| formula | space group | theory | result |
|---|---|---|---|
| europium nickel germanide (EuNiGe₃) | I4mm, #107 | r²SCAN | distance between the nearest nickel and germanium atoms 2.32 Å; distance between the nearest europium and germanium atoms 3.16 Å |
| cesium strontium calcium bromide (Cs₂SrCaBr₆) | Fm3̄m, #225 | r²SCAN+rVV10 | distance between the nearest calcium and bromine atoms 2.83 Å; distance between the nearest strontium and bromine atoms 2.95 Å; distance between the nearest cesium and bromine atoms 4.09 Å |
| sodium mercury indium sulfide (NaHg₂InS₄) | I4̄2m, #121 | r²SCAN+rVV10 | distance between the nearest indium and sulfur atoms 2.46 Å; distance between the nearest mercury and sulfur atoms 2.57 Å; distance between the nearest sodium and sulfur atoms 2.68 Å |
| strontium titanium vanadium oxide (SrTiV₂O₈) | P3̄m1, #164 | r²SCAN | distance between the nearest vanadium and oxygen atoms 1.64 Å; distance between the nearest titanium and oxygen atoms 1.94 Å; distance between the nearest strontium and oxygen atoms 2.63 Å |
| GaUI4 | C2/m | r²SCAN+rVV10 | distance between the nearest uranium and iodine atoms 3.09 Å; distance between the nearest gallium and iodine atoms 3.24 Å |
| La₄YIn intermetallic | P2₁/m, #11 | r²SCAN | La–La nearest-neighbor distance 3.31 Å; distance between the nearest yttrium and indium atoms 3.38 Å |
| TiCu₃Al intermetallic | Cmcm, #63 | r²SCAN | Cu–Cu nearest-neighbor distance 2.47 Å; distance between the nearest copper and aluminum atoms 2.56 Å; distance between the nearest titanium and copper atoms 2.57 Å |
| barium gallium germanide (Ba₂Ga₂Ge) | C2/m, #12 | r²SCAN | Ga–Ga nearest-neighbor distance 2.45 Å; distance between the nearest gallium and germanium atoms 2.55 Å; distance between the nearest barium and gallium atoms 3.46 Å; distance between the nearest barium and germanium atoms 3.49 Å |
| SrMnOS | Pnma | r²SCAN | distance between the nearest manganese and oxygen atoms 1.96 Å; distance between the nearest strontium and oxygen atoms 2.44 Å; distance between the nearest manganese and sulfur atoms 2.47 Å |
| Ca2Ir3PdAs4 | P-4m2 | r²SCAN | distance between the nearest iridium and arsenic atoms 2.41 Å; distance between the nearest palladium and arsenic atoms 2.54 Å; distance between the nearest calcium and arsenic atoms 3.20 Å |
| Sc₂Zr₄In₃ intermetallic | C2/m, #12 | r²SCAN | In–In nearest-neighbor distance 2.95 Å; distance between the nearest scandium and indium atoms 2.99 Å; distance between the nearest zirconium and indium atoms 3.03 Å; Zr–Zr nearest-neighbor distance 3.05 Å |
| TiTaNb₃ intermetallic | C2/m, #12 | r²SCAN | Nb–Nb nearest-neighbor distance 2.78 Å; distance between the nearest tantalum and niobium atoms 2.83 Å; distance between the nearest titanium and niobium atoms 2.86 Å |
| lithium copper uranium selenide (Li₃CuU₂Se₆) | P1̄, #2 | r²SCAN | distance between the nearest copper and selenium atoms 2.38 Å; distance between the nearest lithium and selenium atoms 2.68 Å; distance between the nearest uranium and selenium atoms 2.80 Å |
| C₁₀H₂₈ClN₅O₁₁S | C2, #5 | r²SCAN+rVV10 | distance between the nearest hydrogen and nitrogen atoms 1.03 Å; distance between the nearest hydrogen and oxygen atoms 1.04 Å; distance between the nearest carbon and hydrogen atoms 1.09 Å; distance between the nearest carbon and oxygen atoms 1.22 Å; distance between the nearest oxygen and nitrogen atoms 1.25 Å; distance between the nearest oxygen and sulfur atoms 1.48 Å |
| rubidium calcium plutonium oxide (Rb₄CaPu₃O₈) | R3̄m, #166 | r²SCAN+U | distance between the nearest plutonium and oxygen atoms 2.34 Å; distance between the nearest calcium and oxygen atoms 2.44 Å; distance between the nearest rubidium and oxygen atoms 2.89 Å |
| Rb₃Sc(BO₃)₂ | P3̄m1, #164 | r²SCAN | distance between the nearest boron and oxygen atoms 1.39 Å; distance between the nearest scandium and oxygen atoms 2.15 Å; distance between the nearest rubidium and oxygen atoms 2.79 Å |
| BaMgAgGa₂ intermetallic | Imm2, #44 | r²SCAN | Ga–Ga nearest-neighbor distance 2.69 Å; distance between the nearest magnesium and gallium atoms 2.75 Å; distance between the nearest magnesium and silver atoms 2.76 Å; distance between the nearest barium and silver atoms 3.49 Å |
| MnPt₉Al₂ intermetallic | P4/mmm, #123 | r²SCAN | distance between the nearest platinum and aluminum atoms 2.73 Å; Pt–Pt nearest-neighbor distance 2.74 Å; distance between the nearest manganese and platinum atoms 2.76 Å |
| SnV₂(P₂O₇)₂ | P1, #1 | r²SCAN+U | distance between the nearest phosphorus and oxygen atoms 1.49 Å; distance between the nearest vanadium and oxygen atoms 1.94 Å; distance between the nearest tin and oxygen atoms 2.33 Å |
| CrAu5 | C2/m | r²SCAN | Au–Au nearest-neighbor distance 2.85 Å; distance between the nearest chromium and gold atoms 2.87 Å |
| Sr₂OSe | P4/nmm, #129 | r²SCAN+rVV10 | distance between the nearest strontium and oxygen atoms 2.33 Å; distance between the nearest strontium and selenium atoms 3.18 Å |
| nickel platinum germanide (Ni₂Pt₅Ge) | Pbam, #55 | r²SCAN | distance between the nearest platinum and germanium atoms 2.53 Å; distance between the nearest nickel and platinum atoms 2.61 Å |
| lanthanum palladium gold germanide (La₂PdAu₃Ge₄) | P4mm, #99 | r²SCAN | distance between the nearest palladium and germanium atoms 2.47 Å; distance between the nearest gold and germanium atoms 2.50 Å; distance between the nearest lanthanum and germanium atoms 3.34 Å; distance between the nearest lanthanum and gold atoms 3.38 Å |
| V₂Ni₃Rh₄ intermetallic | C2/m, #12 | r²SCAN | Ni–Ni nearest-neighbor distance 2.53 Å; distance between the nearest nickel and rhodium atoms 2.55 Å; distance between the nearest vanadium and nickel atoms 2.55 Å; distance between the nearest vanadium and rhodium atoms 2.55 Å |